DFT results

- N at the coincidence interface of Ir(111) with N-terminated WC-type TaN(0001), most favorable segregation site, 1 solute per 1.02 nm², supercell with 16:13 surface cells, rotation angle 13.9°, in-plane strains in TaN of 2.7% and 2.7%: r²SCAN (remark: an idealized interface, with no sites tried inside the TaN) Bader charge of the N solute -0.75 e, Voronoi volume of the N solute 13.6 Å³